{"compound": "a-Al2O3 with a surface OH coverage of 7.2 per nm²", "system": "trimethylgallium adsorbed on a full inhibitor layer of (dimethylamino)trimethylsilane (bound by SiMe3(NMe2) + H* → SiC3H9* + C2H7N; 2.7 per nm²), in-plane cell area 1.11 nm²", "method": "r²SCAN+rVV10", "remark": "one patch of a glass that a learned potential made; the slab has a lower form", "d_min(Ga_molecule–H_inhibitor) [Å]": 2.69, "height of the precursor's Ga relative to the undisturbed layer's topmost non-H atom [Å]": 0.3, "Bader charge of the adsorbate [e]": 0.01}